DFT results

monoclinic HfO2 (P21/c), C on O's site next to a vacancy of O, charge -1, spin 1/2, on the O site with 4 Hf at a mean 2.20 Å and the O site with 3 Hf at a mean 2.08 Å, about C1 symmetry, nucleus: Hf with 7 O at 2.05 to 2.26 Å, 3.37 Å from the atom with the most spin by PBEsol on HSE06 geometries => net spin on the atom (in its Voronoi cell) 0.007 electrons
4H-carborundum, titanium replacing silicon, 4H polytype, charge -1, spin 1/2, on the quasi-cubic site of Si, about C1 symmetry, nucleus: Si with 4 C at 1.83 to 1.90 Å, 3.08 Å from the atom with the most spin, mean of 2 alike by DD-PBE0 on HSE06 geometries (remark: not fully relaxed; sensitive to the k-mesh) => net spin on the atom (in its Voronoi cell) 0.009 electrons
diamond cubic elemental silicon, carbon–cobalt defect pair (C_Si–Co_i), charge 0, spin 1/2, about C2v symmetry, nucleus: Si with 4 Si at 2.35 to 2.46 Å and 1 Co at 2.66 Å, 2.66 Å from the atom with the most spin, mean of 4 alike by r²SCAN on HSE06 geometries => net spin on the atom (in its Voronoi cell) -0.015 electrons
zinc-blende SiGe, silicon interstitial, an ordered alloy, charge +1, spin 1/2, about C1 symmetry, nucleus: Si with 5 Ge at 2.37 to 2.69 Å, 4.88 Å from the atom with the most spin by r²SCAN on HSE06 geometries (remark: this charge is never the stable one; sensitive to the k-mesh) => net spin on the atom (in its Voronoi cell) 0.040 electrons
β-Si3N4 (P63/m), vacancy of N, charge 0, spin 1/2, on the N site with 3 Si at a mean 1.73 Å, about Cs symmetry, nucleus: Si with 3 N at 1.76 to 1.80 Å, 3.02 Å from the atom with the most spin by DD-PBE0 on HSE06 geometries => net spin on the atom (in its Voronoi cell) 0.102 electrons
quartz (silicon(IV) oxide) (#154), interstitial iron, charge +1, spin 3/2, about C2 symmetry, nucleus: Si with 4 O at 1.59 to 1.64 Å, 2.73 Å from the atom with the most spin by HSE => net spin on the atom (in its Voronoi cell) -0.001 electrons, net s spin on the atom (in its PAW sphere) -0.001 electrons, net d spin on the atom (in its PAW sphere) -0.001 electrons
monoclinic ZrO2 (P21/c), C on O's site next to a vacancy of O, charge +1, spin 1/2, on the O site with 4 Zr at a mean 2.21 Å and the O site with 3 Zr at a mean 2.09 Å, about C1 symmetry, nucleus: Zr with 6 O at 2.06 to 2.32 Å and 1 C at 2.39 Å, 2.39 Å from the atom with the most spin by DD-PBE0 on HSE06 geometries (remark: this charge is never the stable one) => net spin on the atom (in its Voronoi cell) 0.029 electrons
hafnium zirconate (#7), interstitial hydrogen, polar orthorhombic phase, Hf and Zr in alternate (001) planes, charge 0, spin 1/2, about C1 symmetry, nucleus: Hf with 7 O at 2.04 to 2.31 Å and 1 H at 2.41 Å, 3.37 Å from the atom with the most spin by DD-PBE0 on HSE06 geometries (remark: this charge is never the stable one) => net spin on the atom (in its Voronoi cell) 0.040 electrons
diamond-cubic germanium (#227), divacancy (V_Ge–V_Ge), at the measured lattice, charge -3, spin 1/2, about C1 symmetry, nucleus: Ge with 4 Ge at 2.46 to 2.52 Å, 5.63 Å from the atom with the most spin by r²SCAN on HSE06 geometries (remark: probably depends on the cell's size; sensitive to the k-mesh) => net spin on the atom (in its Voronoi cell) 0.034 electrons
sinoite (disilicon dinitride oxide), nitrogen–vacancy defect pair (N_O–V_O), charge +2, spin 1/2, about Cs symmetry, nucleus: Si with 1 O at 1.62 Å and 3 N at 1.72 to 1.73 Å, 3.22 Å from the atom with the most spin, mean of 2 alike by r²SCAN on HSE06 geometries => net spin on the atom (in its Voronoi cell) 0.000 electrons